DFT results

Within PBEsol on HSE06 geometries, Fe on Ga's site next to Sc on Ga's site in wurtzite GaN (P63mc) (charge 0, spin 5/2, about C1 symmetry, nucleus: Ga with 4 N at 1.94 to 1.95 Å, 3.16 Å from the atom with the most spin, mean of 2 alike) is found to have a ⁶⁹Ga nuclear quadrupole coupling eQV_zz/h of 2.81 MHz and a spin density integrated over the atom's Voronoi cell of 0.014 electrons.